RPA+rSE@PBEsol//r²SCAN+rVV10 gives HF on Si(100)-(2×1) with each dimer atom capped by a single Cl (molecular adsorption, coverage 0.85 nm⁻²) (remark: not checked against measurements) an E_ad (negative values indicate attraction to the surface) of -0.28 eV.
ωB97M-V//r²SCAN+rVV10 gives VO(OiPr)3 adsorbed on α-cristobalite SiO2(101) with 4.9 single silanols per nm² (coverage 0.61 per nm², intact) (remark: the same calculation in r2SCAN+rVV10 missed its lab check) an E_ad (negative values indicate attraction to the surface) of -1.40 eV.
RPA+rSE@PBEsol//r²SCAN+rVV10 predicts that acetylacetone (enol) adsorbed on β-Si3N4(0001) with 6.0 OH and 6.0 NH per nm² (molecular adsorption, coverage 0.67 nm⁻²) (remark: not checked against measurements; the surface is metastable, as it has a lower form) has an E_ad (negative values indicate attraction to the surface) of -0.74 eV.
HSE06-D3//r²SCAN+rVV10 predicts that RuCp2 adsorbed on bare AlN(10-10) (coverage 1.08 per nm², intact) (remark: not checked against measurements; partly dissociated, with a bond stretched by over 18%) has an E_ad (negative values indicate attraction to the surface) of -1.72 eV.
HSE06-D3//r²SCAN+rVV10 gives Ti(OiPr)4 adsorbed on amorphous Al2O3 with 7.2 OH per nm² (molecular adsorption, coverage 0.45 nm⁻²) (remark: not checked against measurements; one small patch, and a learned potential made the glass; the surface is metastable, as it has a lower form; a bond of the surface opens) an E_ad (negative values indicate attraction to the surface) of -2.16 eV.
RPA@PBEsol//r²SCAN+rVV10 predicts that SiMe3Cl adsorbed on aminated monoclinic HfO2(001), with 3.8 bridging NH2 and 3.8 bridging OH per nm² (molecular adsorption, coverage 0.95 nm⁻²) (remark: not checked against measurements; the surface is metastable, as it has a lower form; at best metastable, as a reacted form is lower in r2SCAN+rVV10) has an E_ad (negative values indicate attraction to the surface) of -0.36 eV.
ωB97M-V//r²SCAN+rVV10 gives SiMe2Cl2 adsorbed on a free monolayer of MoS2 (molecular adsorption, coverage 0.72 nm⁻²) (remark: not checked against measurements) an E_ad (negative values indicate attraction to the surface) of -0.47 eV.
rev-vdW-DF2//r²SCAN+rVV10 gives trimethyl(pyrrolidino)silane adsorbed on hydroxylated anatase TiO2(001), with 4.7 terminal OH per nm² (molecular adsorption, coverage 0.78 nm⁻²) (remark: not checked against measurements; the real surface's reconstruction is left out; at best metastable, as a reacted form is lower in r2SCAN+rVV10) an E_ad (negative values indicate attraction to the surface) of -0.74 eV.
RPBE//rev-vdW-DF2 predicts that N₂H₄ adsorbed on Rh(111) with a precoverage of 2.0 CH₂CHCH₂ nm⁻² (slab cell with a surface area of 1.01 nm²) (remark: the same calculation in rev-vdW-DF2 missed its lab check on clean surfaces) has an adsorption energy, with more negative values meaning stronger binding of -0.40 eV and an adsorption energy penalty vs. the clean surface (positive = weaker binding) of 0.19 eV.
RPBE//rev-vdW-DF2 predicts that Co/Si-terminated CoSi(100) with adsorbed SiCl₂ (remark: the same calculation in rev-vdW-DF2 missed its lab check) has an adsorption energy, with more negative values meaning stronger binding of -1.55 eV and a ΔE_f (vs. HCl(g), SiH₄(g), H₂(g)) of -1.64 eV.
RPBE-D3//r²SCAN+rVV10 gives oxygen adatom on the bare monoclinic WO₃ (001) facet (coverage of 0.92 nm⁻²) (remark: not checked against measurements) an E_ad (negative values indicate attraction to the surface) of -1.66 eV and an adsorption energy referenced to half a gas-phase O₂ molecule of 1.23 eV.
HSE06-D3//r²SCAN+rVV10 predicts that SiH₂I₂ on Ge(100)-(2×1) with each dimer atom capped by a single H (molecular adsorption, coverage 0.78 nm⁻²) (remark: not checked against measurements) has an E_ad (negative values indicate attraction to the surface) of -0.69 eV.
optB88-vdW//rev-vdW-DF2 gives (CH₃)₃CNH₂(ads) on Ru(0001) with an initial EtCp coverage of 1.9 per nm² (slab cell with a surface area of 1.59 nm²) (remark: the same calculation in rev-vdW-DF2 missed its lab check on clean surfaces) an adsorption energy, with more negative values meaning stronger binding of -1.26 eV.
r²SCAN+rVV10 predicts that nitrogen atom bound to the bare copper(100) surface (coverage of 0.99 nm⁻²) (remark: this method missed its lab check) has an E_ad (negative values indicate attraction to the surface) of -4.63 eV and an adsorption energy referenced to half a gas-phase N₂ molecule of 0.16 eV.
RPBE//rev-vdW-DF2 predicts that Mo(C₆H₆)₂ on the (110) surface of molybdenum precovered with 9.1 oxygen atoms per nm² (slab cell with a surface area of 1.75 nm²) (remark: the same calculation in rev-vdW-DF2 missed its lab check on clean surfaces) has an adsorption energy, with more negative values meaning stronger binding of 0.23 eV and an adsorption energy penalty vs. the clean surface (positive = weaker binding) of 0.40 eV.
rev-vdW-DF2//r²SCAN+rVV10 gives GaMe3 adsorbed on hydroxylated rutile SnO2(110), with 4.7 terminal OH and 4.7 bridging OH per nm² (coverage 0.78 per nm², intact) (remark: not checked against measurements; depends on the slab's thickness) an E_ad (negative values indicate attraction to the surface) of -0.65 eV.